crystal & symmetry & case & functional & remark & adsorption energy per Cl atom (against ½ Cl2, negative if bound, without zero-point energy) [eV] \\
\hline
tetragonal CuAl₂ & I4/mcm & freestanding 1.12 nm thick membrane with (101) surface orientation, made, 18-atomic-layer slab, Al-terminated on both sides, unrelaxed spacing of 0.34 Å to the subsurface Cu layer, ordered Cl adlayer of 4.3 atoms/nm² on the top surface & RPBE on rescaled r2SCAN geometries & not checked against measurements; for the clean film: partly reconstructed from the ideal cut & -2.17 \\